Compound	Space group	Case	Method	Remark	Result
In2O3	-	V migration by the interstitial mechanism, bixbyite, charge +5	r²SCAN	this method missed its lab check	barrier to long-range migration in 3D 1.62 eV
Ba3Cr2MoO9	P63/mmc	(11-20) surface, ending in 2 O over O	r2SCAN+U	-	Δz of surface O (positive away from the slab center) -0.20 angstrom
Rb2S5 (rubidium pentasulfide)	P2_12_12_1	(001) surface plane, top layer S, then RbS	r2SCAN+rVV10	-	Δz of surface S (positive away from the slab center) -0.02 angstrom
ordered Mg0.5Zn0.5S	P-4m2	sulfur self-interstitial	r2SCAN with HSE06 band edges	-	number of unpaired electrons (q = +1) 1; number of unpaired electrons (q = 0) 0.00; number of unpaired electrons (q = -2) 0.00
BiRuSe	P21/c	self-trapped electron	r²SCAN	no self-trapped carrier was found	self-trapping energy EST 0.00 eV
Ba2CaWO6	I4/m	(001) surface, ending in half a plane of Ba over O, from the bulk band edges	HSE06	-	electron affinity 0.54 eV
Cu6Fe2SnS8	P-4m2	(110) surface, ending in half a plane of Cu over 2 S	r²SCAN	-	surface energy 0.43 J m-2
La2NiRh2	Cmce	(010) surface plane, top layer La, then Rh	r²SCAN	-	Δz of surface La (positive away from the slab center) -0.01 angstrom
o-hafnia	Pca2_1	substitutional titanium impurity at the hafnium site next to a substitutional aluminum impurity at the hafnium site	r²SCAN	Al_Hf–Ti_Hf(-8) may not be converged; some electrons of Al_Hf–Ti_Hf(-8) may be the host's own	metastable (-7/-8) CTL above the VBM 4.90 eV
La5Co2	C2/c	(110) surface, ending in La over Co	r²SCAN	-	vacuum work function 2.54 eV
AsInS3	Pnma	small hole polaron	r2SCAN+rVV10	no self-trapped carrier was found	self-trapping energy EST 0.00 eV
Cu2Ga4Sr3	C2/m	(100) surface plane, top layer a half-occupied layer of Sr, then Ga	r²SCAN	-	surface energy 0.80 J m-2
zinc blende silicon carbide	-	silver interstitial	r2SCAN with HSE06 band edges	further charges may be stable	(+1/0) CTL below the CBM 0.04 eV
CoPtO2	R-3m	(0001) surface, ending in Pt over O and, on the other side, ending in O over Co	r2SCAN+U	-	average surface formation energy 2.92 J m-2; average of the principal surface stresses (mean of both faces, tension positive) 3.5 N/m
hexagonal lanthanum(III) hydroxide	-	(10-10) surface plane, top layer O, then 2 H, from the bulk band edges	r²SCAN	-	electron affinity 1.45 eV
SrBiO2Br	Cmcm	La on Sr's site	r2SCAN with HSE06 band edges	further charges may be stable	ZPL (h⁺ capture at q = 0) 3.55 eV; E_rel (h⁺ capture at q = 0) 1.27 eV; mean phonon energy Eph for capture of a hole by the 0 charge state 39 meV; lower-bound estimate of the Huang–Rhys parameter S for hole trapping in charge state 0 32.8; classical barrier for nonradiative hole capture in charge state 0 1.02 eV; luminescence peak if a centre of charge 0 captures a hole radiatively 2.27 eV
Cu3PSe3S	Cm	Cu vacancy, site 2a at 0 0 0, in the growth that favours it most	r2SCAN with HSE06 band edges	-	midgap formation energy -0.30 eV
FSbSe2Sr	P4/nmm	(111) surface plane, top layer Sr, then Se	r2SCAN+rVV10	-	direction-averaged surface stress (tensile positive) -0.1 N/m
bromellite (beryllia)	-	beryllium vacancy	HSE06	-	(0/-1) CTL above the VBM 1.82 eV; (0/-1) CTL below the CBM 7.75 eV; (-1/-2) CTL above the VBM 2.37 eV; (-1/-2) CTL below the CBM 7.21 eV
SrRuO3 (SRO)	Pnma	Ga at infinite dilution	r²SCAN	it replaces Ru; with a chemical potential of -1.27 eV for the replaced atom	enthalpy of dissolution of the solute from its elemental form -3.73 eV
RhSnTm	P-62m	(11-20) surface plane, top layer Sn, then 2 Tm	r²SCAN	-	vacuum work function 3.66 eV
Mo3Cr2MnB4	Amm2	(113) surface, ending in half a plane of Cr over MoB	r²SCAN	-	vacuum work function 4.26 eV
Ba2MoO6Zn	Fm-3m	hydrogen interstitial, in the growth environment that most promotes this defect	r2SCAN with HSE06 band edges	further charges may be stable	midgap formation energy 0.08 eV
monoclinic ZrO2	P21/c	Al on Zr's site next to Ge on Zr's site	HSE06	-	(0/-1) CTL above the VBM 1.03 eV; (0/-1) CTL below the CBM 4.18 eV; (-1/-3) CTL above the VBM 3.83 eV; (-1/-3) CTL below the CBM 1.38 eV